First-principles data

1. free-standing (112) slab of tetragonal (P42/nmc) ZrO2 with 10 cation layers, pristine surface, indexed using lattice parameters 3.6, 3.6 and 5.2 Å: r2SCAN+rVV10 (remark: not checked against measurements) mean QTAIM charge of the cations in cation plane 1 from the surface (top and bottom averaged) 2.60 e, mean QTAIM charge of the cations in cation plane 2 from the surface (top and bottom averaged) 2.66 e, mean QTAIM charge of the cations in cation plane 3 from the surface (top and bottom averaged) 2.69 e, mean QTAIM charge of the cations in cation plane 4 from the surface (top and bottom averaged) 2.68 e, mean QTAIM charge of the cations in cation plane 5 from the surface (top and bottom averaged) 2.69 e
2. gaseous AlCl2(OSiH3), name: dichloro(siloxo)aluminium: ωB97M-V//ωB97X-D3(BJ) cation energy change on optimisation from the neutral molecule's geometry -0.60 eV